Relaxed structures from a DFT study of Al on Zr's site near the interface of amorphous ZrO2 on amorphous Al2O3

They can include metastable forms and reference structures, such as a clean host or a free molecule. Learned potentials proposed many of the starting structures, and made any amorphous part.

A periodic cell (Al53O158Zr39, net moment 1 μB), relaxed in r2SCAN:
250
Lattice="11 0 0 0 11 0 0 0 23.5601" pbc="T T T"
O 0.72 4.461 0.092
Zr 0.046 6.507 0.126
Al 3.286 7.096 0.052
Zr 1.126 9.431 0.337
Zr 4.626 2.25 0.432
O 2.35 0.118 0.53
O 9.627 3.059 0.488
O 3.733 5.374 0.522
O 7.101 7.183 0.527
Zr 8.13 1.796 0.814
Zr 4.466 9.956 0.96
O 10.102 8.205 1.072
Zr 8.082 8.822 1.088
O 1.667 7.534 1.198
O 4.395 7.739 1.371
O 8.547 10.911 1.414
O 0.859 1.879 1.623
O 7.491 4.914 1.593
O 6.288 9.726 1.701
Zr 5.406 5.752 1.835
O 4.402 1.066 1.996
O 5.029 3.669 1.988
Zr 0.015 3.745 2.134
O 10.32 5.773 2.076
O 0.806 9.778 2.328
Zr 2.091 0.55 2.732
O 7.05 1.691 2.656
O 3.392 9.863 2.675
O 1.667 4.218 3.012
Zr 10.83 7.895 3.034
Zr 3.138 7.91 3.232
O 8.453 8.932 3.155
Zr 7.325 10.751 3.287
Zr 8.313 5.272 3.436
O 4.065 6.114 3.375
O 6.7 6.643 3.353
O 9.492 3.479 3.547
Zr 5.156 2.427 3.628
O 1.493 6.896 3.702
O 3.295 1.56 4.116
O 6.956 3.909 4.281
O 9.486 6.874 4.296
O 8.864 0.425 4.436
O 0.948 0.711 4.405
Zr 2.593 5.06 4.533
O 6.18 9.629 4.554
O 4.375 3.947 4.703
O 0.146 8.862 4.834
Zr 7.504 7.908 4.868
Zr 8.332 2.377 5.006
O 6.339 1.525 5.198
O 3.527 8.39 5.161
Zr 10.493 10.69 5.506
O 1.798 3.458 5.605
O 7.608 5.959 5.685
Zr 2.289 1.438 5.942
Zr 5.817 4.852 5.958
O 8.927 8.95 5.965
O 1.546 6.065 6.105
O 10.086 1.855 6.154
Zr 10.636 7.268 6.219
Zr 4.797 9.48 6.223
O 10.209 5.234 6.327
O 4.098 0.46 6.406
O 4.174 5.972 6.49
O 6.498 8.335 6.669
O 1.286 10.853 6.727
O 7.916 3.305 6.775
O 5.003 3.359 7.189
Zr 0.81 4.205 7.213
O 7.755 0.741 7.423
Zr 5.766 1.457 7.366
O 0.982 8.189 7.496
Zr 2.807 7.003 7.581
Zr 7.86 9.658 7.626
O 9.919 10.526 7.563
Zr 8.607 5.09 7.665
O 1.69 2.333 7.867
O 6.558 5.366 7.925
O 9.386 7.135 7.922
O 3.71 8.825 7.969
O 5.83 10.384 7.993
Zr 9.455 1.729 8.082
O 10.166 3.646 8.297
O 1.586 5.564 8.529
Zr 0.717 9.992 8.501
Zr 5.192 4.394 9.021
O 4.224 1.197 9.085
O 6.322 2.507 9.181
O 10.805 0.885 9.495
O 4.154 6.182 9.477
O 8.397 9.314 9.506
Zr 4.304 10.16 9.548
O 3.356 3.736 9.556
O 8.755 5.32 9.741
O 2.211 10.697 9.697
Zr 2.25 1.958 9.811
O 8.365 2.451 9.846
Zr 9.567 7.327 10.033
O 0.046 8.868 10.106
O 5.742 8.57 10.191
O 2.303 7.482 10.382
Zr 2.249 5.354 10.453
O 1.222 3.652 10.691
Al 8.915 3.886 10.814
O 5.787 10.98 10.842
Zr 5.507 1.942 11.004
O 5.583 4.109 11.051
Zr 4.424 7.407 11.149
O 10.853 6.293 11.161
Zr 7.275 9.63 11.183
Zr 10.226 0.689 11.436
O 3.593 1.796 11.511
O 3.595 9.273 11.454
O 8.379 7.807 11.57
O 10.014 2.79 11.743
Zr 1.511 8.887 11.688
O 1.159 1.385 11.821
O 8.243 0.378 11.876
O 8.087 4.504 12.229
O 3.231 5.911 12.236
Al 0.698 3.198 12.296
O 6.085 6.62 12.278
Al 6.372 4.878 12.367
O 10.877 10.019 12.415
Al 2.647 1.266 12.936
O 6.425 2.139 12.853
Al 10.762 6.287 12.926
Al 7.53 7.369 13.133
O 1.153 7.449 13.177
O 7.008 9.135 13.176
O 0.438 4.702 13.278
Al 8.106 1.418 13.425
O 2.065 10.486 13.444
O 2.031 2.886 13.554
O 9.89 0.896 13.745
O 9.066 6.363 13.703
O 4.196 0.688 13.808
Al 2.765 6.584 13.852
O 6.543 4.63 14.112
Al 8.343 4.605 14.135
O 3.599 8.207 14.086
Al 0.299 10.706 14.112
Al 5.601 1.574 14.338
O 8.674 2.88 14.373
Al 3.578 10.046 14.415
O 7.036 0.527 14.653
O 4.342 5.887 14.709
Al 6.856 9.763 14.825
Al 1.443 4.04 14.85
O 6.759 7.316 14.908
Al 10.194 2.136 15.123
O 0.801 1.16 15.193
O 1.905 5.778 15.244
Al 4.926 7.564 15.18
Al 5.332 4.618 15.361
O 5.191 9.536 15.42
O 10.733 9.651 15.405
O 5.186 2.809 15.565
O 10.805 3.786 15.6
O 8.177 9.189 15.845
O 8.398 5.205 15.972
O 3.058 10.777 15.957
Al 8.174 7.313 16.081
O 2.383 3.169 16.166
Al 2.184 1.311 16.25
O 9.949 7.078 16.384
O 9.516 1.202 16.453
Al 10.197 5.177 16.628
Al 9.278 10.403 16.57
Al 0.024 8.453 16.677
O 4.328 7.416 16.842
Al 2.193 6.214 16.98
O 5.819 4.896 17.083
Al 4.348 10.278 17.17
Al 5.464 2.391 17.33
O 1.603 7.904 17.304
O 5.269 0.723 17.47
O 7.203 2.846 17.539
Al 7.608 4.656 17.513
O 0.667 5.499 17.556
O 7.347 7.145 17.681
Al 8.45 1.639 17.754
O 10.323 9.682 17.825
O 7.998 10.954 17.841
O 2.477 1.527 17.95
Al 2.51 3.369 17.957
Al 5.608 7.618 18.005
O 9.533 4.355 18.115
O 3.163 5.175 18.054
O 5.538 9.339 18.218
O 2.967 10.044 18.381
O 4.37 3.16 18.592
Al 4.869 4.975 18.645
Al 2.126 8.627 18.849
Al 6.886 10.203 18.93
O 1.138 3.522 19.126
Al 0.113 5.025 19.226
O 9.097 2.035 19.316
O 7.578 5.101 19.261
Al 2.674 0.472 19.442
O 5.293 6.574 19.364
Al 10.676 10.349 19.428
Al 7.994 6.932 19.463
O 0.841 0.601 19.729
O 9.725 6.817 19.656
O 7.658 8.812 19.723
Al 8.779 3.817 19.771
O 0.675 8.955 19.823
O 3.041 7.888 20.135
O 1.111 6.212 20.156
O 6.685 0.4 20.288
Al 0.977 2.273 20.37
O 2.727 1.961 20.478
O 5.327 4.413 20.453
Al 3.955 3.179 20.565
Al 10.999 7.526 20.588
O 9.432 10.76 20.581
Al 8.247 1.256 20.722
O 10.23 4.21 20.723
O 3.746 10.602 20.744
Al 2.685 6.28 20.975
O 7.817 3.021 21.062
Al 5.705 6.054 21.18
O 7.256 6.922 21.191
O 2.961 4.495 21.311
Al 5.258 0.272 21.441
Al 7.235 8.658 21.433
Al 3.96 8.842 21.353
O 5.049 2.201 21.581
O 5.648 9.336 21.719
Al 6.351 3.441 21.838
O 4.309 6.926 21.919
O 0.42 2.366 22.069
O 0.043 8.046 22.289
Al 9.497 10.6 22.333
O 8.439 0.986 22.494
Al 10.334 3.814 22.523
O 6.352 5.043 22.614
O 1.944 6.318 22.624
O 8.39 9.253 22.623
O 9.403 5.461 22.919
O 3.106 8.895 23.005
Al 2.48 4.513 23.085
O 0.042 10.931 23.066
O 5.115 0.356 23.216
O 2.748 2.742 23.411
Al 1.266 1.492 23.453
O 6.573 2.683 23.501
Al 7.751 5.645 23.52

A periodic cell (Al53O158Zr39, charge -1), relaxed in r2SCAN:
250
Lattice="11 0 0 0 11 0 0 0 23.5601" pbc="T T T"
Al 7.766 5.63 0.025
Al 3.319 7.091 0.042
O 0.715 4.463 0.098
Zr 0.058 6.508 0.152
Zr 1.119 9.423 0.345
Zr 4.633 2.285 0.446
O 2.322 0.114 0.525
O 9.608 3.071 0.491
O 3.761 5.362 0.506
O 7.095 7.16 0.603
Zr 8.113 1.782 0.787
O 10.102 8.223 1.05
Zr 8.067 8.842 1.034
Zr 4.478 9.966 0.957
O 1.691 7.513 1.239
O 4.397 7.741 1.372
O 8.575 10.91 1.398
O 0.842 1.883 1.633
O 7.487 4.904 1.655
O 6.307 9.746 1.694
Zr 5.395 5.783 1.88
O 4.327 1.093 1.985
O 5.039 3.691 2.019
O 10.304 5.799 2.103
Zr 10.97 3.741 2.15
O 0.812 9.732 2.361
O 6.948 1.622 2.555
O 3.378 9.862 2.635
Zr 2.102 0.558 2.735
O 1.643 4.228 2.984
Zr 10.701 7.935 3.053
O 8.491 8.879 3.105
Zr 3.006 7.92 3.186
O 3.952 6.139 3.348
Zr 7.379 10.76 3.308
O 6.627 6.593 3.448
Zr 8.284 5.227 3.517
Zr 5.168 2.416 3.64
O 9.495 3.477 3.601
O 1.355 6.909 3.838
O 3.311 1.566 4.124
O 8.966 0.541 4.333
O 0.984 0.659 4.417
O 6.986 3.859 4.38
O 9.451 6.858 4.384
Zr 2.571 5.022 4.516
O 6.178 9.627 4.509
O 4.372 3.976 4.707
Zr 7.506 7.921 4.892
O 0.065 8.853 4.902
O 6.366 1.506 5.144
O 3.495 8.499 5.053
Zr 8.351 2.345 5.163
Zr 10.468 10.709 5.546
O 1.774 3.401 5.569
O 7.599 5.926 5.733
O 8.743 9.264 5.801
Zr 2.317 1.399 5.946
Zr 5.741 4.929 5.995
Zr 10.884 7.096 6.122
O 1.618 5.926 6.194
Zr 4.773 9.465 6.182
O 10.203 1.804 6.282
O 10.246 5.029 6.315
O 4.14 0.455 6.393
O 4.191 6.087 6.492
O 6.476 8.323 6.648
O 1.338 10.801 6.743
O 8.034 3.251 6.95
O 7.794 0.769 7.137
O 5.023 3.365 7.201
Zr 0.827 4.072 7.228
Zr 5.788 1.449 7.415
O 1.098 8.12 7.471
Zr 8.585 5.129 7.601
Zr 7.829 9.714 7.567
O 9.959 10.453 7.621
O 9.53 7.091 7.711
Zr 2.837 6.968 7.769
O 1.856 2.347 7.852
O 6.545 5.346 7.953
O 3.757 8.813 7.966
O 5.874 10.414 8.005
Zr 9.439 1.59 8.21
Zr 0.774 9.947 8.484
O 10.195 3.581 8.638
O 1.558 5.442 8.572
O 4.163 1.105 9.086
Zr 5.286 4.275 9.088
O 6.353 2.426 9.23
O 8.289 8.936 9.316
O 0.173 0.975 9.419
O 4.214 6.081 9.464
O 8.793 5.368 9.64
Zr 4.353 10.111 9.584
O 3.412 3.653 9.74
O 8.693 0.557 9.776
Zr 2.229 1.821 9.825
O 2.229 10.53 9.817
Zr 9.523 7.347 9.875
O 0.061 8.739 10.041
O 2.36 7.433 10.213
O 5.766 8.569 10.163
Al 10.133 4.324 10.37
Zr 2.348 5.31 10.471
O 1.019 3.779 10.66
O 5.83 10.955 10.863
Zr 5.505 1.902 11.054
O 5.762 4.066 11.129
O 10.665 5.993 11.143
Zr 4.499 7.394 11.114
Zr 7.426 9.687 11.099
Zr 10.11 0.789 11.322
O 3.567 1.703 11.514
O 8.425 7.786 11.469
O 3.627 9.202 11.49
O 9.903 2.933 11.553
Zr 1.537 8.935 11.595
O 1.113 1.491 11.825
O 8.264 0.249 12.141
O 3.228 5.909 12.22
Al 0.626 3.224 12.33
O 5.985 6.651 12.301
O 10.919 10.095 12.265
Al 6.354 4.945 12.485
O 8.082 5.251 12.775
O 6.452 2.031 12.886
Al 2.605 1.299 12.954
Al 10.645 6.357 12.955
Al 7.649 7.258 13.023
O 1.142 7.43 12.984
O 7.02 9.065 13.056
O 0.321 4.727 13.336
O 2.075 10.483 13.408
Al 8.103 1.315 13.536
O 2.036 2.984 13.521
O 9.99 0.993 13.694
O 4.165 0.712 13.818
Al 2.714 6.595 13.805
O 9.27 7.088 13.941
Al 0.312 10.713 14.021
O 3.541 8.178 14.109
O 6.311 4.318 14.168
Al 8.089 4.41 14.331
Al 5.604 1.516 14.38
Al 3.591 10.03 14.393
O 8.63 2.784 14.457
O 7.015 0.441 14.733
O 4.287 5.806 14.682
Al 6.867 9.633 14.728
Al 1.425 4.094 14.848
O 6.746 7.281 14.846
O 0.894 1.175 15.141
Al 10.265 2.127 15.129
Al 4.92 7.487 15.113
O 1.863 5.838 15.225
Al 5.133 4.472 15.433
O 5.191 9.488 15.351
O 10.78 9.671 15.36
O 5.12 2.629 15.72
O 10.831 3.76 15.651
Al 8.389 7.293 15.731
O 8.209 9.166 15.793
O 8.439 5.211 15.896
O 3.139 10.808 15.958
O 2.428 3.227 16.142
Al 2.259 1.349 16.214
O 9.59 1.189 16.445
O 10.038 7.058 16.463
Al 10.274 5.204 16.64
Al 0.067 8.475 16.649
Al 9.265 10.394 16.551
O 4.285 7.309 16.783
Al 2.297 6.259 16.965
O 5.775 4.885 17.075
Al 4.36 10.242 17.172
O 1.637 7.927 17.31
Al 5.532 2.303 17.459
Al 7.58 4.896 17.513
O 7.241 2.899 17.554
O 0.768 5.479 17.556
O 7.41 6.967 17.573
Al 8.504 1.688 17.718
O 8.012 0.004 17.799
O 5.376 0.607 17.753
O 10.343 9.693 17.792
O 2.533 1.554 17.92
Al 2.511 3.399 17.948
Al 5.658 7.504 17.878
O 9.556 4.47 18.13
O 3.195 5.156 18.075
O 5.546 9.219 18.07
O 2.981 10.052 18.379
O 4.405 3.134 18.64
Al 4.888 4.947 18.676
Al 6.744 10.315 18.777
Al 2.131 8.64 18.859
O 1.138 3.51 19.126
Al 0.143 5.028 19.217
O 9.144 2.062 19.293
O 7.567 5.129 19.305
O 5.315 6.573 19.319
Al 2.688 0.489 19.425
Al 7.993 7.002 19.419
Al 10.678 10.358 19.394
O 7.58 8.885 19.59
O 0.85 0.612 19.684
Al 8.772 3.845 19.746
O 9.707 6.912 19.688
O 0.685 8.98 19.829
O 3.042 7.893 20.144
O 1.103 6.225 20.171
O 6.682 0.4 20.281
Al 0.968 2.266 20.369
O 2.718 1.96 20.483
O 5.304 4.442 20.482
Al 3.944 3.184 20.579
Al 0.005 7.555 20.605
O 9.446 10.772 20.559
Al 8.249 1.259 20.677
O 10.223 4.231 20.725
O 3.751 10.613 20.736
O 7.798 3.01 21.01
Al 2.687 6.283 20.981
O 7.25 7.024 21.144
Al 5.749 6.094 21.156
O 2.936 4.494 21.314
Al 7.229 8.761 21.315
Al 5.26 0.294 21.446
Al 3.964 8.854 21.355
O 5.049 2.219 21.584
O 5.642 9.37 21.737
Al 6.36 3.467 21.82
O 4.326 6.931 21.909
O 0.41 2.366 22.07
O 0.088 8.058 22.312
Al 9.502 10.615 22.311
O 8.439 1 22.465
Al 10.332 3.828 22.522
O 6.431 5.078 22.572
O 1.957 6.322 22.64
O 8.381 9.27 22.569
O 9.409 5.478 22.95
O 3.108 8.894 23.009
Al 2.477 4.515 23.092
O 0.035 10.928 23.071
O 5.119 0.39 23.227
O 2.744 2.744 23.418
Al 1.257 1.496 23.462
O 6.578 2.725 23.486

A periodic cell (Al53O158Zr39, charge +1), relaxed in r2SCAN:
250
Lattice="11 0 0 0 11 0 0 0 23.5601" pbc="T T T"
O 0.685 4.415 0.044
Zr 10.978 6.455 0.095
Al 3.235 7.051 0.11
Zr 1.099 9.392 0.278
Zr 4.604 2.175 0.421
O 6.996 7.184 0.438
O 2.362 0.064 0.5
O 9.623 3 0.47
O 3.702 5.344 0.558
Zr 8.109 1.754 0.8
Zr 4.407 9.905 0.977
O 9.983 8.078 1.145
O 1.488 7.504 1.162
Zr 8.024 8.769 1.152
O 4.351 7.69 1.434
O 8.445 10.865 1.411
O 7.514 4.936 1.489
O 0.853 1.805 1.58
Zr 5.46 5.712 1.758
O 6.203 9.683 1.751
O 4.378 0.992 1.998
O 5.017 3.633 1.986
Zr 0.029 3.664 2.06
O 10.326 5.664 2.052
O 0.733 9.804 2.236
Zr 2.11 0.521 2.693
O 7.049 1.711 2.663
O 1.747 4.186 2.822
O 3.331 9.773 2.758
Zr 0.067 7.881 2.967
O 6.859 6.711 3.228
O 8.35 9.02 3.208
Zr 8.428 5.334 3.287
Zr 7.225 10.745 3.304
O 9.533 3.467 3.49
O 4.317 6.032 3.462
Zr 3.509 7.891 3.513
Zr 5.186 2.438 3.627
O 1.805 6.947 3.64
O 3.34 1.563 4.097
O 7.018 3.964 4.19
O 9.586 6.932 4.198
O 0.975 0.745 4.328
O 8.849 0.43 4.372
Zr 2.688 4.924 4.357
O 6.036 9.555 4.545
Zr 7.51 7.92 4.824
O 0.258 8.894 4.769
Zr 8.367 2.397 4.884
O 4.464 3.907 4.852
O 6.38 1.55 5.188
Zr 10.522 10.739 5.389
O 1.727 3.417 5.457
O 3.687 8.128 5.535
O 7.676 6.04 5.697
Zr 2.363 1.478 5.907
O 8.981 8.981 5.884
O 10.119 1.835 6.049
Zr 6.116 4.701 6.011
O 1.936 5.924 6.006
Zr 10.535 7.494 6.218
O 10.404 5.481 6.418
Zr 4.904 9.511 6.406
O 4.197 0.486 6.461
O 7.992 3.445 6.619
O 1.338 10.919 6.629
O 6.617 8.399 6.71
O 4.554 5.832 7.035
Zr 1.005 4.306 7.141
O 5.233 3.341 7.328
O 7.855 0.74 7.375
Zr 5.872 1.446 7.401
O 1.024 8.188 7.436
Zr 2.978 7.029 7.453
O 10.025 10.495 7.479
Zr 8.831 5.146 7.745
Zr 7.992 9.645 7.658
O 1.883 2.464 7.801
Zr 9.57 1.745 7.958
O 9.287 7.363 7.96
O 6.879 5.292 8.104
O 3.719 8.898 8.073
O 5.939 10.383 8.098
O 10.3 3.646 8.171
Zr 0.859 10.031 8.412
O 1.785 5.623 8.504
Zr 5.166 4.738 8.925
O 4.488 1.349 9.132
O 6.787 2.358 9.31
O 10.815 0.95 9.403
O 2.328 10.958 9.447
O 8.178 2.785 9.473
O 8.441 9.496 9.602
Zr 4.325 10.266 9.645
O 3.509 3.757 9.66
O 4.201 6.339 9.683
Zr 2.278 2.058 9.785
O 9.166 5.431 9.805
Zr 9.547 7.567 10.091
O 0.089 9.115 10.081
O 5.647 8.676 10.34
Zr 2.379 5.361 10.494
O 2.261 7.431 10.617
O 1.224 3.719 10.661
Al 8.897 3.976 10.803
O 5.752 4.204 10.907
O 5.704 0.088 11.021
Zr 5.423 2.095 10.992
Zr 7.205 9.74 11.232
Zr 10.231 0.6 11.355
O 10.839 6.936 11.446
Zr 4.309 7.578 11.389
O 3.385 9.428 11.401
O 3.521 1.829 11.517
O 8.224 7.854 11.533
O 9.942 2.763 11.559
O 1.095 1.372 11.748
O 8.219 0.528 11.784
Zr 1.315 8.756 11.836
Al 0.578 3.221 12.228
O 8.086 4.591 12.212
Al 6.359 4.956 12.335
O 3.229 5.819 12.33
O 6.019 6.683 12.338
O 10.722 9.958 12.481
O 6.336 2.222 12.837
Al 2.546 1.255 12.913
Al 10.713 6.378 13.101
O 0.258 4.718 13.189
Al 7.478 7.43 13.153
O 7.012 9.206 13.207
Al 8.064 1.485 13.369
O 1.96 10.475 13.449
O 1.875 2.869 13.514
O 1.162 7.433 13.481
O 9.864 0.943 13.688
O 4.084 0.729 13.833
O 8.989 6.444 13.757
Al 2.76 6.526 13.926
O 3.683 8.196 13.895
Al 8.305 4.648 14.131
O 6.506 4.675 14.079
Al 0.21 10.712 14.135
Al 5.527 1.606 14.317
O 8.641 2.92 14.323
Al 3.518 10.052 14.377
O 6.987 0.585 14.597
O 4.309 5.93 14.789
Al 6.824 9.836 14.846
Al 1.398 3.953 14.876
O 6.728 7.334 14.916
Al 10.13 2.132 15.108
O 0.727 1.134 15.228
Al 4.93 7.61 15.167
O 1.879 5.659 15.269
Al 5.328 4.652 15.362
O 5.146 9.557 15.367
O 10.659 9.642 15.417
O 5.15 2.859 15.534
O 10.757 3.77 15.593
O 8.117 9.206 15.862
O 8.352 5.188 15.971
O 2.954 10.651 15.954
Al 8.141 7.319 16.08
O 2.346 3.075 16.16
Al 2.132 1.214 16.266
O 9.412 1.186 16.417
O 9.918 7.059 16.374
Al 10.133 5.145 16.635
Al 9.245 10.384 16.588
Al 10.994 8.433 16.669
O 4.334 7.537 16.835
Al 2.096 6.14 16.993
O 5.797 4.915 17.086
Al 4.314 10.199 17.142
O 5.177 0.702 17.288
Al 5.403 2.363 17.28
O 1.569 7.851 17.292
O 7.134 2.814 17.538
Al 7.571 4.619 17.515
O 0.587 5.46 17.581
O 7.341 7.143 17.697
Al 8.382 1.609 17.754
O 10.298 9.653 17.83
Al 2.488 3.297 17.947
O 7.976 10.914 17.886
O 2.433 1.456 17.96
O 3.127 5.146 18.032
Al 5.605 7.624 18.017
O 9.462 4.29 18.095
O 5.55 9.351 18.246
O 2.959 9.986 18.395
O 4.327 3.123 18.562
Al 4.831 4.95 18.631
Al 2.106 8.57 18.84
Al 6.919 10.123 18.998
O 1.116 3.481 19.116
Al 0.073 4.978 19.247
O 9.045 1.992 19.313
O 7.539 5.062 19.268
O 5.274 6.551 19.364
Al 10.649 10.3 19.437
Al 2.646 0.408 19.453
Al 7.968 6.871 19.482
O 0.813 0.545 19.745
O 9.7 6.741 19.661
Al 8.732 3.767 19.762
O 7.637 8.719 19.802
O 0.648 8.899 19.812
O 3.004 7.832 20.142
O 1.074 6.154 20.187
O 6.655 0.353 20.306
Al 0.953 2.226 20.352
O 5.289 4.363 20.425
O 2.703 1.912 20.471
Al 3.921 3.136 20.562
Al 10.964 7.481 20.584
O 9.389 10.7 20.578
Al 8.216 1.213 20.726
O 10.196 4.142 20.701
O 3.703 10.54 20.774
Al 2.65 6.237 20.997
O 7.784 2.984 21.074
Al 5.648 5.998 21.169
O 2.94 4.454 21.326
O 7.244 6.814 21.256
Al 5.229 0.201 21.448
Al 3.933 8.772 21.362
Al 7.201 8.559 21.516
O 5.008 2.151 21.592
O 5.618 9.27 21.725
Al 6.309 3.385 21.84
O 4.274 6.881 21.928
O 0.403 2.319 22.048
O 10.98 8.023 22.284
Al 9.459 10.539 22.331
O 8.422 0.942 22.491
Al 10.303 3.757 22.493
O 6.242 4.978 22.627
O 1.919 6.286 22.648
O 8.357 9.204 22.675
O 9.355 5.405 22.862
O 3.081 8.827 23.034
O 0.018 10.895 23.034
Al 2.46 4.474 23.096
O 5.101 0.284 23.226
Al 1.256 1.436 23.411
O 2.734 2.7 23.413
Al 7.692 5.678 23.375
O 6.542 2.627 23.504
